Compound; Symmetry; System; Method; Remark; Result
amorphous Ga-Zn oxide (Ga:Zn = 2:1); -; O atom (bonded to 2 Ga and 1 Zn at 1.82 to 2.05 Å), defect-free, quenched sample 6; r2SCAN meta-GGA; "such values missed their lab check; a learned potential made the glass"; "quadrupole coupling C_Q of ¹⁷O -4.91 MHz; field-gradient asymmetry η 0.89"
alpha-quartz O2Si; P3221; potassium-boron pair (K_i–B_Si), energetically preferred configuration in each charge state; HSE06 hybrid DFT; "depends on the cell's size; not checked against measurements"; "change in formation energy at a hydrostatic volume change of -1.5% (charge 0) 72 meV; change in formation energy at -1% strain under uniaxial stress along [100] in the most favourable orientation (charge 0) 4 meV; change in formation energy at +1% strain under uniaxial stress along [100] in the most favourable orientation (charge 0) -76 meV"
MoI4 adsorbed on the Cl-precovered (8.1 nm⁻²), Si-terminated (112) surface of tetragonal MoSi2; -; A = 1.24 nm²; optB88-vdW//rev-vdW-DF2; "the same calculation in rev-vdW-DF2 missed its lab check on clean surfaces; the surface itself rearranges; it may split as it lands; the layer has a lower arrangement that the search missed; may include a further rebuilding of the surface"; adsorption energy (negative if bound) -0.78 eV
Ru; P63/mmc; Ti_Ru-O_i pair, supercell with 96 lattice sites; PBEsol on rescaled r2SCAN geometries; "not checked against measurements; only an order of magnitude, with no vibrational entropy"; "log10 of the equilibrium pairing constant (the pairs' concentration over the product of the lone atoms', all per host atom, in dilute solution at 100 °C) 14.5; log10 of the equilibrium pairing constant (the pairs' concentration over the product of the lone atoms', all per host atom, in dilute solution at 400 °C) 8.3"
the reaction SiH3N(CH3)2* → N(CH3)2* + SiH3* on Ru/Si-terminated CsCl-type RuSi(110) precovered with 7.2 Cl per nm²; -; 0.97 nm² cell; harmonic transition-state theory on rev-vdW-DF2; "this method missed its lab check on clean surfaces' barriers; the barrier may be too high, as the path starts above the reactants' lowest state; the layer rearranges into a higher form than its reference, and a lower one may exist; only an estimate, as no saddle converged; may be too fast, as any rise to the separated fragments isn't counted"; log10 of the reaction probability per collision from the gas (300 °C, if the layer doesn't block it) -21.3
N_O defect near the interface between amorphous HfO2 and the amorphous SiO2 beneath it; -; interface 1, depth 1.3 Å into a-HfO2, 3 hafnium neighbors; HSE06 hybrid DFT; "one site in one model; includes a wider rearrangement of the stack; this method missed its lab check; includes rebonding"; mass-weighted displacement ΔQ between the charge states (+2/-1) 27.8 amu^½ Å
monoclinic HfO2; P21/c; Tc on Hf's site, charge +1, spin 1, about C1 symmetry; HSE06 hybrid DFT; -; "net spin on all the Hf atoms 0.02 electrons; net spin on all the O atoms 0.37 electrons; net spin on all the Tc atoms 1.61 electrons"
the aqueous cleavage of the Ge-N bond of GeF3-NH2 (a cluster model of the oxidised surface of a nitride of Ge) by F⁻; -; 3 further explicit waters, etchant at 1 mol/L, associative path; ωB97M-V/SMD//B3LYP-D4; this method missed its lab check; "gas-phase electronic part of the Gibbs energy barrier at 25 °C 42.9 kJ/mol; continuum solvation part of the Gibbs energy barrier at 25 °C 38.7 kJ/mol; zero-point part of the Gibbs energy barrier at 25 °C -7.3 kJ/mol; thermal enthalpy part of the Gibbs energy barrier at 25 °C 0.9 kJ/mol; entropic (-TΔS) part of the Gibbs energy barrier at 25 °C -3.0 kJ/mol"
alpha-Al2O3; -; tungsten at the aluminum position (WAl), total magnetic moment 1 μB for q = -2 and 0 μB for q = -3; HSE06 hybrid DFT; "one charge is never the lowest (negative U); a lower state was found; such values missed their lab check"; "relaxation energy (charge -2, from the geometry of charge -3) 1.73 eV; relaxation energy (charge -3, from the geometry of charge -2) 1.58 eV"
near-interface V_O, SiO2 on the polar faces of Al0.25Ga0.75N; -; depth 2.7 Å in a-SiO2 from interface 2 with the N face (000-1) of Al0.25Ga0.75N, site with 2 Si neighbours, EF = EV(Al0.25Ga0.75N), referenced to isolated O2 molecules; HISS; "one site in one model; includes a wider rearrangement of the stack; not converged with the cell's size; not checked against measurements"; formation energy (charge +2) -1.75 eV
Al2AsSb; P-4m2; nickel at the aluminum position (NiAl), alloy with an ordered atomic arrangement; r2SCAN+rVV10; -; "distance from the Ni atom to its nearest neighbour, As (charge 0) 2.36 Å; displacement of the Ni atom from the lattice site (charge 0) 0.21 Å; distance from the Ni atom to its nearest neighbour, As (charge -1) 2.37 Å; displacement of the Ni atom from the lattice site (charge -1) 0.19 Å"
layered hexagonal (held flat) ZnO with Sn on 2.08% of the cation sites and compensating vacancies on 2.08% of the cation sites; -; stress-free, one quasi-random Zn46SnO48 cell; r2SCAN+rVV10; -; "effective coordination number of Zn 4.3; mean bond length of Zn 2.017 Å; effective coordination number of Sn 5.0; mean bond length of Sn 2.005 Å; effective coordination number of O 4.2; mean bond length of O 2.017 Å"
a-In-Zn-O (cation ratio In:Zn = 5:1); -; "O atom (bonded to 4 In; 3.52 Å from the defect) at an O vacancy with one H 2.1 Å away (charge -1; as H on metal; the missing O was bonded to 3 In; the metals nearest to the vacant site are In at 1.7 Å, In at 1.8 Å, In at 2.2 Å, In at 3.6 Å and In at 3.9 Å)"; r2SCAN meta-GGA; "such values missed their lab check; a learned potential made the glass; the structure isn't a minimum in HSE06; metals trap two of the electrons, and in HSE06 such forms are almost never as stable as charge +1"; "quadrupole coupling C_Q of ¹⁷O 1.68 MHz; field-gradient asymmetry η 0.51"
2H-AlN; -; lithium-beryllium pair (LiAl–BeAl), charge -1, spin 1, about C1 symmetry, nucleus: Al with 4 N at 1.87 to 1.91 Å, 4.58 Å from the atom with the most spin; r2SCAN on HSE06 geometries; the isotropic part lacks core polarization; "isotropic ²⁷Al hyperfine coupling a -12.2 MHz; axial ²⁷Al hyperfine coupling b (A∥ = a + 2b) 0.36 MHz"
Ca,W-codoped polar orthorhombic ZrO2 (Pca2₁) with 6.25% Ca and 6.25% W on the cation sites; -; all stresses relaxed to zero, one SQS model Zr28Ca2W2O64, homogeneous (not domain-wall) switching with polar and spacer layers swapped; DFT-LDA; "the same calculation in r2SCAN+rVV10 missed its lab check; real films switch at far lower fields"; "intrinsic coercive field from the path's steepest slope (forward) 7.6 MV/cm; intrinsic coercive field from the path's steepest slope (backward) 9.6 MV/cm"
OZn; P63mc; B4 structure, compression ∥ [2-1-10], uniaxial stress state; r2SCAN meta-GGA; past the first instability in r2SCAN; "true compressive stress (at 14% compressive strain) 22.2 GPa; true compressive stress (at 16% compressive strain) 27.4 GPa; true compressive stress (at 18% compressive strain) 33.3 GPa; true compressive stress (at 20% compressive strain) 40.6 GPa; true compressive stress (at 22% compressive strain) 49.0 GPa; true compressive stress (at 24% compressive strain) 59.7 GPa"
a-In-Zn-O (cation ratio In:Zn = 1:1); -; O atom (bonded to 3 In and 1 Zn at 1.99 to 2.38 Å), quenched, defect-free, sample ID 7; r2SCAN meta-GGA; "such values missed their lab check; a learned potential made the glass; the sign means little, as η is near 1"; "quadrupole coupling C_Q of ¹⁷O 2.04 MHz; field-gradient asymmetry η 1"
SiZr; Cmcm; vacancy-carbon pair (Vac_Zr–C_i); RPBE + defect scattering theory; not checked against measurements; residual resistivity in the dilute limit (averaged over directions) 82.0 μΩ cm per at.%
single In adatom at a square-microfacet (A-type) step on the Co(0001) surface; -; -; transition-state theory on r2SCAN+rVV10 with RPBE's prefactor; "this method missed its lab check on barriers; the prefactor is assumed, and may be tenfold off"; "rate per path of descending the step by exchange (25 °C) 1700 s⁻¹; rate per path of descending the step by exchange (100 °C) 86000 s⁻¹; rate per path of descending the step by exchange (250 °C) 7.5e+06 s⁻¹; rate per path of descending the step by exchange (400 °C) 9e+07 s⁻¹"
zinc blende AsGa; -; manganese at the gallium position (MnGa), charge 0, spin 2, about C3v symmetry, nucleus: As with 4 Ga at 2.44 to 2.45 Å, 6.21 Å from the atom with the most spin, mean of 6 alike; HSE06 hybrid DFT; -; "quadrupole coupling eQVzz/h of ⁷⁵As -6.66 MHz; field-gradient asymmetry η 0.23; net spin on the atom (in its Voronoi cell) 0.002 electrons; net s spin on the atom (in its PAW sphere) 0.001 electrons"
bare TiN(100); -; "surface Ti atom (bonded to 5 N, and to Cl of the adsorbate; 0.1 Å above the adsorbate-free surface's top heavy atom) beside the adsorbed product of the step ZrCl4 → ZrCl3* + Cl*, coverage 0.86 per nm²"; r2SCAN ΔSCF on r2SCAN+rVV10 geometries; "its lab check passed, but had no case like this; its calibration, in a metal, may not carry over; the product may have lower forms"; core-level Ti 2p3/2 binding energy (from the Fermi level, calibrated to one measured line) 455.28 eV
amorphous Ga2O3; -; Ga atom (bonded to 6 O at 1.92 to 2.15 Å), defect-free, quenched sample 7; HSE06 on r2SCAN geometries; "such values missed their lab check; a learned potential made the glass"; quadrupole coupling C_Q of ⁷¹Ga 18.8 MHz
O-vacancy defect near the interface between HfO2 and Si(001); -; 6.5 Å into the amorphous HfO2 from interface 1, the upper (001) face of Si against HfO2, total charge 0, reaction: the O vacancy + H2 → 2 H on its cations; HSE06 hybrid DFT; "one path at one site in one model; the H2 is bound to the site; a doubtful saddle; no saddle lies above both ends; not checked against measurements"; reverse barrier 2.01 eV
dissociation of adsorbed N2H4 into adsorbed NH2NH and H on Cl-precovered Mo(321) (7.2 Cl atoms per nm²); -; A = 1.11 nm²; r2SCAN+rVV10//rev-vdW-DF2; "the same calculation in rev-vdW-DF2 missed its lab check on clean surfaces' barriers; any barrier to entering the layer is left out"; energy of the transition state relative to the gas-phase reactant -1.31 eV
single Si vacancy in the near-interface region of Si3N4 on (001)-oriented Si; -; 1.2 Å on the Si side of interface 1, site with 2 N and 2 Si bonded neighbours; HSE06 hybrid DFT; "one site in one model; the defect moves or rebonds away from this site; its rebonding leaves an atom further out short of a bond"; "net spin moment (charge state -1) 1 μB; shortest distance across the vacancy, N-Si (charge state -1) 1.71 Å; largest Hirshfeld spin of one atom, on Si (charge state -1) 0.47 μB"
cubic In2O3; -; aluminum-aluminum pair (AlIn–AlIn), charge +1, spin 1/2, on the In site with 6 O at a mean 2.18 Å and the In site with 6 O at a mean 2.19 Å, about C1 symmetry, nucleus: O with 1 Al at 2.13 Å, 3 In at 2.17 to 2.22 Å and 1 O at 2.34 Å, 2.34 Å from the atom with the most spin; PBEsol on HSE06 geometries; -; "isotropic ¹⁷O hyperfine coupling a -27.2 MHz; axial ¹⁷O hyperfine coupling b (A∥ = a + 2b) -37.8 MHz; quadrupole coupling eQVzz/h of ¹⁷O -3.85 MHz; net spin on the atom (in its Voronoi cell) 0.243 electrons"
clean Rh(111); -; band of the symmetric Hf-Cl stretch of Cl bonded to Hf and Rh (one mode per cell) at the reacting site after the step HfCl4 → HfCl3* + Cl*, simulation cell of 1.0 nm²; rev-vdW-DF2; "not checked against measurements; the product may have lower forms"; infrared intensity (per cell, field normal to the surface) 2.4 km/mol
zinc-blende GaP; F-43m; Cd on Ga's site next to a vacancy of P, charge +2, atom: Ga with 3 P at 2.29 to 2.30 Å, 2.9 Å from the defect; r2SCAN ΔSCF; "such values missed their lab check, which had only other elements; one k-point can split like atoms by about 0.3 eV"; "core-level Ga 2p binding-energy shift (relative to the perfect crystal) 1.19 eV; initial-state part of the Ga 2p shift (relative to the perfect crystal) 1.25 eV; final-state (screening) part of the Ga 2p shift (relative to the perfect crystal) -0.06 eV"
BAs; F-43m; in shear on (001) along [110], other stresses relaxed; r2SCAN meta-GGA; -; "volume change (at 1.4% shear strain) 0.0 %; volume change (at 3.5% shear strain) 0.1 %; volume change (at 7% shear strain) 0.3 %; volume change (at 10.5% shear strain) 0.6 %; volume change (at 14% shear strain) 1.2 %; volume change (at 17.5% shear strain) 1.9 %"
β-Si3N4(0001) with OH and NH coverages of 6.0 and 6.0 nm⁻²; -; "etch step (*N)Si(OH)3 + H2O(g) → *NH + Si(OH)4(g) (H2O breaking the last Si-N back bond, with a neighbouring group of the surface as the proton's relay; once the site has reacted with 2 H2O), in-plane cell area of 1.50 nm²"; rev-vdW-DF2//r2SCAN+rVV10; "not checked against measurements; the reference surface relaxed to a lower form; the surface is metastable, as it has a lower form"; "adsorption energy before reaction (negative if bound) -0.62 eV; reaction energy (from the separated reactants to the separated products) 0.30 eV; reaction energy (from the separated reactants to the separated products, at the best site found) -0.02 eV; reaction energy (from the separated reactants to the adsorbed products, before desorption) -0.69 eV"
Ta(NMe2)5 adsorbed on bare hexagonal La2O3(0001); -; molecularly adsorbed at 0.83 per nm²; ωB97M-V//r2SCAN+rVV10; not checked against measurements; adsorption energy (negative if bound) -1.49 eV
diamond cubic Si; Fd-3m; selenium-nitrogen pair (SeSi–NSi), charge 0, spin 1/2, about C3v symmetry, nucleus: Si with 4 Si at 2.35 to 2.41 Å, 5.91 Å from the atom with the most spin, mean of 6 alike; PBEsol on HSE06 geometries; "the cell is far too small for this state; sensitive to the k-mesh"; net spin on the atom (in its Voronoi cell) 0.007 electrons